First-principles data

Compound  Symmetry  Case  Functional  Remark  Result
alpha-aluminum oxide  -  oxygen divacancy, charge -1, spin 1/2, about Ci symmetry, nucleus: O with 4 Al at 1.86 to 1.96 Å, 3.84 Å from the atom with the most spin, mean of 2 alike  DD-PBE0 on HSE06 geometries  -  isotropic ¹⁷O HFCC -14.4 MHz; oxygen-17 anisotropic hyperfine constant b, defined by A∥ = a + 2b -1.21 MHz; ¹⁷O C$_{Q}$ 2.41 MHz; atomic spin population (Voronoi partitioning) 0.009 electrons
alpha-quartz silicon dioxide  P3$_{2}$21  missing silicon atom complexed with phosphorus on the silicon site, charge 0, spin 1/2, about C1 symmetry, nucleus: O with 1 O at 1.33 Å and 1 Si at 1.69 Å, part of the defect, 1.33 Å from the atom with the most spin  DD-PBE0 on HSE06 geometries  -  isotropic ¹⁷O HFCC -33.3 MHz; oxygen-17 anisotropic hyperfine constant b, defined by A∥ = a + 2b -45.4 MHz; ¹⁷O C$_{Q}$ -13.6 MHz; atomic spin population (Voronoi partitioning) 0.226 electrons
monoclinic hafnia  P2$_{1}$/c  carbon interstitial defect, charge +1, spin 1/2, about C1 symmetry, nucleus: O with 1 C at 1.41 Å and 3 Hf at 2.16 to 2.32 Å, 1.41 Å from the atom with the most spin  hybrid DFT (HSE06)  -  isotropic ¹⁷O HFCC -13.6 MHz; oxygen-17 anisotropic hyperfine constant b, defined by A∥ = a + 2b -15.1 MHz; ¹⁷O C$_{Q}$ -6.72 MHz; electric field gradient asymmetry parameter 0.27; atomic spin population (Voronoi partitioning) 0.089 electrons; l = 0 projected spin population in the atom's PAW sphere 0.002 electrons
IGZO (InGaZnO$_{4}$)  P2/m  nitrogen on the oxygen site complexed with lithium on the zinc site, Ga and Zn ordered in rows, charge +1, spin 1/2, on the O site with 2 Ga and 2 Zn at a mean 2.03 Å, about C1 symmetry, nucleus: O with 2 Ga at 1.89 to 1.90 Å, 1 Li at 2.00 Å and 1 Zn at 2.21 Å, 3.35 Å from the atom with the most spin  PBEsol on HSE06 geometries  this charge is never the stable one  isotropic ¹⁷O HFCC -7.94 MHz; oxygen-17 anisotropic hyperfine constant b, defined by A∥ = a + 2b -4.33 MHz; ¹⁷O C$_{Q}$ 4.32 MHz; atomic spin population (Voronoi partitioning) 0.027 electrons